First-principles data

Compound  Space group  System  Functional  Remark  Result
Pd3NiSb2  Cmc21  -  r²SCAN  -  bulk modulus B 138 GPa
Al7YN8  Cm  point defect Sr_Y  the study of a defect (r²SCAN, along one configuration coordinate)  -  defect emission linewidth (FWHM) at T = 300 K 0.57 eV; total Huang-Rhys (HR) factor of the defect centre 10.7
Cd7HfSb16(103) surface  I222  -  r²SCAN+rVV10  perhaps lowered by a distortion  E_surf 0.5 J/m²
Pd2NaSe3  P-3m1  -  r²SCAN+rVV10  -  particle elongation (Gibbs–Wulff construction) 1; Wulff shape flatness 2.65; fractional area of the dominant set of symmetry-equivalent faces on the Wulff polyhedron 55 %; Wulff-shape surface energy Σγ_hkl A_hkl/ΣA_hkl 0.542 J/m²; 5 nm particle formation energy -0.476 eV atom⁻¹; ECS sphericity 0.79